First-principles data

GaAlAs₂ in P2/m by GGA-PBE → theoretical gap between the highest occupied and lowest unoccupied levels 0.133 eV
Na2CrO4 in Cmcm, N substituting for O (3-fold site), 12.5% N by HSE → theoretical gap between the highest occupied and lowest unoccupied levels 1.697 eV, net spin magnetisation per cell 1 Bohr magnetons, max. atomic spin moment ms 0.590 Bohr magnetons
SnGe₃ in Pmn2₁, substitutional Al on the Sn site (site 1 of 2), on 1 of 8 sublattice sites by r2SCAN+D3(BJ) → theoretical gap between the highest occupied and lowest unoccupied levels 0.000 eV
Hf₄ZrTi₃S₁₆ in P-3m1, neutral Hf monovacancy (site 2 of 2), simulation box of 24 atoms by optB88-vdW → theoretical gap between the highest occupied and lowest unoccupied levels 0.000 eV
H4CoO2Cl2 in C2/m, Te substituting for Cl, 25% Te by HSE → theoretical gap between the highest occupied and lowest unoccupied levels 0.000 eV, net spin magnetisation per cell 5 Bohr magnetons, max. atomic spin moment ms 2.627 Bohr magnetons
In2Ga2As3Sb in P3m1, neutral As-on-Ga antisite (next to 4 As), 32-atom cell by rev-vdW-DF2 → theoretical gap between the highest occupied and lowest unoccupied levels 0.000 eV
SnSSe in Cm, substitutional Bi on the Sn site (next to 3 S and 3 Se), x_Bi = 12.5% by PBE+D3(BJ) (remark: doubtful: the moment doesn't fit the electron count, so bands are partly filled on this k-mesh) → theoretical gap between the highest occupied and lowest unoccupied levels 0.000 eV
HfSi7C8 in Pm, neutral C vacancy (site 7 of 8), 32-atom cell by HSE → theoretical gap between the highest occupied and lowest unoccupied levels 0.000 eV
WMoS₄ in P-6m2, neutral Mo monovacancy, simulation box of 24 atoms by r2SCAN0 (remark: doubtful: the moment doesn't fit the electron count, so bands are partly filled on this k-mesh) → theoretical gap between the highest occupied and lowest unoccupied levels 0.000 eV, net spin magnetisation per cell 1.5 Bohr magnetons, max. atomic spin moment ms 0.193 Bohr magnetons
Na₄CuPdF₈ in P-1 by HSE → theoretical gap between the highest occupied and lowest unoccupied levels 3.562 eV, max. atomic spin moment ms 0.811 Bohr magnetons
In₃Al₅P₈ in Cm, neutral In self-interstitial, simulation box of 32 atoms by r²SCAN → theoretical gap between the highest occupied and lowest unoccupied levels 0.000 eV
WMoSe₂Te₂ in P-6m2, neutral Se on the W site, simulation box of 24 atoms by r2SCANh → theoretical gap between the highest occupied and lowest unoccupied levels 0.610 eV
BaNCSCl in P2₁/m, substitutional As on the C site, x_As = 12.5% by HSE06@PBE → theoretical gap between the highest occupied and lowest unoccupied levels 1.903 eV, net spin magnetisation per cell 1 Bohr magnetons, max. atomic spin moment ms 0.194 Bohr magnetons
Ge7Si3 in R3m, neutral Ge vacancy (site 3 of 7), 30-atom cell by GGA-PBEsol → theoretical gap between the highest occupied and lowest unoccupied levels 0.000 eV
zinc oxide (ZnO) in R3m, substitutional In on the Zn site (site 4 of 5), x_In = 20% by GGA-PBEsol → theoretical gap between the highest occupied and lowest unoccupied levels 0.000 eV
MgZnGe₂O₆ in R3, substitutional Au on the Zn site, on 1 of 4 sublattice sites by WC → theoretical gap between the highest occupied and lowest unoccupied levels 0.000 eV
KMo₃Se₃ in P6₃/m, substitutional S on the Se site, on 1 of 12 sublattice sites by optB88-vdW → theoretical gap between the highest occupied and lowest unoccupied levels 0.000 eV
InAlSeTe in P3m1, Cd substituting for In (next to 1 Al and 3 Te), 1 in 8 by DFT-LDA (remark: doubtful: the moment doesn't fit the electron count, so bands are partly filled on this k-mesh) → theoretical gap between the highest occupied and lowest unoccupied levels 0.000 eV
Mo₄Se₃Te₅ in Cm, neutral Se monovacancy (site 2 of 3), simulation box of 24 atoms by DFT-LDA → theoretical gap between the highest occupied and lowest unoccupied levels 0.155 eV
PbSbO2Cl in Cmcm, In substituting for Pb, 1 in 6 by HSE → theoretical gap between the highest occupied and lowest unoccupied levels 1.424 eV, net spin magnetisation per cell 1 Bohr magnetons, max. atomic spin moment ms 0.202 Bohr magnetons
In₄As₃Sb in Amm2 by revPBE → theoretical gap between the highest occupied and lowest unoccupied levels 0.000 eV
Si2CO6 in C2, neutral H interstitial, 36-atom cell by PBE0@PBE → theoretical gap between the highest occupied and lowest unoccupied levels 4.447 eV, net spin magnetisation per cell 1 Bohr magnetons, max. atomic spin moment ms 0.280 Bohr magnetons
1T-tin diselenide, substitutional As on the Se site, on 1 of 18 sublattice sites by PBE+D3(BJ) → theoretical gap between the highest occupied and lowest unoccupied levels 0.000 eV
copper indium diselenide (CuInSe₂) in P-4m2 by r²SCAN → theoretical gap between the highest occupied and lowest unoccupied levels 0.000 eV